amorphous GeSe2, one CH4 molecule, at one cell's bottleneck, centred 2.25 Å from the nearest atom of the undisturbed glass, closest contact H to Se 2.77 Å
functional: transition-state theory on r²SCAN+rVV10
remark: not checked against measurements; a learned potential made the glass; uncertain by an order of magnitude or more; a real film may be far more permeable
cell-specific log10 permeability (mol/(m s Pa), dilute gas, T = 25 °C): -27.7
cell-specific log10 permeability (mol/(m s Pa), dilute gas, T = 200 °C): -22.8
cell-specific log10 permeability (mol/(m s Pa), dilute gas, T = 400 °C): -20.3

glassy Ta2O5, one Ne atom
functional: transition-state theory on r²SCAN+rVV10
remark: not checked against measurements; a learned potential made the glass; uncertain by an order of magnitude or more; a real film may be far more permeable; in some cells the top is approximate, as no saddle converged, or the barrier is only a lower bound for its path
log10 permeability in mol/(m s Pa) at 25 °C (dilute-gas limit, median of 5 cells): -37.0
log10 permeability in mol/(m s Pa) at 200 °C (dilute-gas limit, median of 5 cells): -28.5
log10 permeability in mol/(m s Pa) at 400 °C (dilute-gas limit, median of 5 cells): -24.2

glassy ZrO2, one triplet O2 molecule, at one cell's bottleneck, in a ring of 4 Zr and 4 O atoms, centred 1.69 Å from the nearest atom of the undisturbed glass, closest contact O to O 2.18 Å
functional: transition-state theory on r²SCAN+rVV10
remark: not checked against measurements; a learned potential made the glass; bonds of the glass change; the search can miss sites where the gas takes an electron or reacts; for the intact gas, which may also react with the glass; the gas is partly an ion, which semilocal DFT favours; some of the gas's spin passes to the glass; a lower path may be missing; uncertain by an order of magnitude or more; a real film may be far more permeable
cell-specific log10 permeability (mol/(m s Pa), dilute gas, T = 25 °C): -84.2
cell-specific log10 permeability (mol/(m s Pa), dilute gas, T = 200 °C): -59.0
cell-specific log10 permeability (mol/(m s Pa), dilute gas, T = 400 °C): -46.2

glassy GeS2, one CO molecule, at one cell's bottleneck, centred 2.85 Å from the nearest atom of the undisturbed glass, closest contact C to S 3.21 Å
functional: transition-state theory on r²SCAN+rVV10
remark: not checked against measurements; a learned potential made the glass; the barrier is only a lower bound for its path; uncertain by an order of magnitude or more; a real film may be far more permeable
cell-specific log10 permeability (mol/(m s Pa), dilute gas, T = 25 °C): -27.0
cell-specific log10 permeability (mol/(m s Pa), dilute gas, T = 200 °C): -22.2
cell-specific log10 permeability (mol/(m s Pa), dilute gas, T = 400 °C): -19.8

glassy SnO2, one triplet O2 molecule
functional: transition-state theory on r²SCAN on r²SCAN+rVV10 geometries
remark: not checked against measurements; a learned potential made the glass; the search can miss sites where the gas takes an electron or reacts; uncertain by an order of magnitude or more; a real film may be far more permeable; in some cells the gas is partly an ion, which semilocal DFT favours, or some of the gas's spin passes to the glass, or a lower path may be missing, or what the saddle joins is unconfirmed, or the barrier is only a lower bound for its path, or the top is approximate, as no saddle converged, or one of the path's saddles is unconfirmed, so the barrier may be too low
log10 permeability in mol/(m s Pa) at 25 °C (dilute-gas limit, median of 5 cells): -85.3
log10 permeability in mol/(m s Pa) at 200 °C (dilute-gas limit, median of 5 cells): -59.7
log10 permeability in mol/(m s Pa) at 400 °C (dilute-gas limit, median of 5 cells): -46.7

glassy Na2Si2O5, one H2 molecule, at one cell's bottleneck, in a ring of 3 Na, 3 Si and 6 O atoms, centred 0.63 Å from the nearest atom of the undisturbed glass, closest contact H to O 1.94 Å
functional: transition-state theory on r²SCAN+rVV10
remark: not checked against measurements; a learned potential made the glass; bonds of the glass change; the top is approximate, as no saddle converged; uncertain by an order of magnitude or more; a real film may be far more permeable
cell-specific log10 permeability (mol/(m s Pa), dilute gas, T = 25 °C): -28.2
cell-specific log10 permeability (mol/(m s Pa), dilute gas, T = 200 °C): -22.6
cell-specific log10 permeability (mol/(m s Pa), dilute gas, T = 400 °C): -19.8

glassy LaAlO3, one H2 molecule
functional: transition-state theory on PBE0-D3(BJ) on r²SCAN+rVV10 geometries
remark: not checked against measurements; a learned potential made the glass; for the intact gas, which may also react with the glass; uncertain by an order of magnitude or more; a real film may be far more permeable; in some cells the gas reacts beyond the saddle, or a lower path may be missing
log10 permeability in mol/(m s Pa) at 25 °C (dilute-gas limit, median of 5 cells): -36.3
log10 permeability in mol/(m s Pa) at 200 °C (dilute-gas limit, median of 5 cells): -28.0
log10 permeability in mol/(m s Pa) at 400 °C (dilute-gas limit, median of 5 cells): -23.8

SiO2 glass of ordinary density modelled by the bond-switching method, one Xe atom, at one cell's bottleneck, in a ring of 7 Si and 7 O atoms, centred 2.21 Å from the nearest atom of the undisturbed glass, closest contact Xe to O 2.74 Å
functional: transition-state theory on r²SCAN+rVV10
remark: not checked against measurements; the glass is a bond-switching model; uncertain by an order of magnitude or more; a real film may be far more permeable
cell-specific log10 permeability (mol/(m s Pa), dilute gas, T = 25 °C): -53.2
cell-specific log10 permeability (mol/(m s Pa), dilute gas, T = 200 °C): -38.9
cell-specific log10 permeability (mol/(m s Pa), dilute gas, T = 400 °C): -31.7
cell-specific log10 permeability (mol/(m s Pa), dilute gas, T = 900 °C): -24.4

glassy Sc2O3, one Ne atom
functional: transition-state theory on PBE0-D3(BJ) on r²SCAN+rVV10 geometries
remark: not checked against measurements; a learned potential made the glass; uncertain by an order of magnitude or more; a real film may be far more permeable; in some cells one of the path's saddles is unconfirmed, so the barrier may be too low, or a lower path may be missing, or the gas only turns or shifts at the saddle
log10 permeability in mol/(m s Pa) at 25 °C (dilute-gas limit, median of 5 cells): -60.0
log10 permeability in mol/(m s Pa) at 200 °C (dilute-gas limit, median of 5 cells): -43.0
log10 permeability in mol/(m s Pa) at 400 °C (dilute-gas limit, median of 5 cells): -34.3

amorphous As2Se3, one CO molecule
functional: transition-state theory on PBE0-D3(BJ) on r²SCAN+rVV10 geometries
remark: not checked against measurements; a learned potential made the glass; uncertain by an order of magnitude or more; a real film may be far more permeable; in some cells a lower path may be missing, or one of the path's saddles is unconfirmed, so the barrier may be too low
log10 permeability in mol/(m s Pa) at 25 °C (dilute-gas limit, median of 5 cells): -28.2
log10 permeability in mol/(m s Pa) at 200 °C (dilute-gas limit, median of 5 cells): -23.3
log10 permeability in mol/(m s Pa) at 400 °C (dilute-gas limit, median of 5 cells): -20.7

glassy TiSi2O6, one triplet O2 molecule
functional: transition-state theory on r²SCAN+rVV10
remark: not checked against measurements; a learned potential made the glass; the search can miss sites where the gas takes an electron or reacts; uncertain by an order of magnitude or more; a real film may be far more permeable
log10 permeability in mol/(m s Pa) at 25 °C (dilute-gas limit, median of 5 cells): -27.8
log10 permeability in mol/(m s Pa) at 200 °C (dilute-gas limit, median of 5 cells): -23.2
log10 permeability in mol/(m s Pa) at 400 °C (dilute-gas limit, median of 5 cells): -20.8
log10 permeability in mol/(m s Pa) at 900 °C (dilute-gas limit, median of 5 cells): -18.3

amorphous WO3, one He atom
functional: transition-state theory on r²SCAN+rVV10
remark: not checked against measurements; a learned potential made the glass; its cells are open ones, with large voids; may be far too high, as there is hardly a barrier; uncertain by an order of magnitude or more; a real film may be far more permeable; in some cells the top is approximate, as no saddle converged, or the barrier is only a lower bound for its path, or a lower path may be missing
log10 permeability in mol/(m s Pa) at 25 °C (dilute-gas limit, median of 3 cells): -11.8
log10 permeability in mol/(m s Pa) at 200 °C (dilute-gas limit, median of 3 cells): -11.8
log10 permeability in mol/(m s Pa) at 400 °C (dilute-gas limit, median of 3 cells): -11.8

glassy Y2Si2O7, one H2O molecule
functional: transition-state theory on r²SCAN+rVV10
remark: not checked against measurements; a learned potential made the glass; may hold only below about 10^-6 Pa; for the intact gas, which may also react with the glass; uncertain by an order of magnitude or more; a real film may be far more permeable; in some cells the gas reacts beyond the saddle, or a lower path may be missing, or what the saddle joins is unconfirmed, or the barrier is only a lower bound for its path, or one of the path's saddles is unconfirmed, so the barrier may be too low, or the top is approximate, as no saddle converged
log10 permeability in mol/(m s Pa) at 25 °C (dilute-gas limit, median of 5 cells): -38.2

amorphous Y2O3, one He atom
functional: transition-state theory on r²SCAN on r²SCAN+rVV10 geometries
remark: not checked against measurements; a learned potential made the glass; uncertain by an order of magnitude or more; a real film may be far more permeable; in some cells counted from a lower form of the glass
log10 permeability in mol/(m s Pa) at 25 °C (dilute-gas limit, median of 5 cells): -39.1
log10 permeability in mol/(m s Pa) at 200 °C (dilute-gas limit, median of 5 cells): -29.7
log10 permeability in mol/(m s Pa) at 400 °C (dilute-gas limit, median of 5 cells): -24.9